amorphous Al2O3 with 7.2 OH groups/nm², surface O atom (bonded to 2 Al, and to O of the adsorbate; 3.3 Å below the adsorbate-free surface's top heavy atom) beside adsorbed atomic O, coverage 0.90 per nm² by r2SCAN on r2SCAN+rVV10 geometries (remark: one small patch, and a learned potential made the glass; the surface is metastable, as it has a lower form; at best metastable, as a reacted form is lower; a bond of the surface opens) -> Bader charge on O in the ground state -0.95 e
MgO (space group Fm-3m), Hf on Mg's site, charge +2 by DFT (r2SCAN) -> O Bader charge averaged over 6 atoms located 2.1 Å from the center of the defect -1.56 e, Mg Bader charge averaged over 9 atoms located 3.1 Å from the center of the defect 1.67 e
(110) surface of molybdenum with a 2×1 superstructure of oxygen in threefold hollows at half-monolayer coverage, surface O atom (bonded to 3 Mo, and to Ta of the adsorbate; 0.4 Å above the adsorbate-free surface's top heavy atom; one of 2 alike) beside reacted Ta(NMe2)5 (split into C8H24N4Ta (on Mo and O) and C2H6N (on Mo)), coverage 0.89 per nm² by r2SCAN on r2SCAN+rVV10 geometries (remark: other products may be lower) -> Bader charge on O in the ground state -1.21 e, O Bader charge (core-hole state, incl. hole charge) -0.81 e
clean W(110), O atom (in C5O5W; bonded to C; one of 3 alike) of reacted W(CO)6 (split into C5O5W (on W) and CO (on W)), coverage 0.88 per nm² by r2SCAN on r2SCAN+rVV10 geometries (remark: other products may be lower; a charge-transfer final state, so the main line may lie higher) -> O Bader charge (core-hole state, incl. hole charge) -0.72 e, core-hole-induced increase in the adsorbate's Bader electron count (overestimates CT) 0.88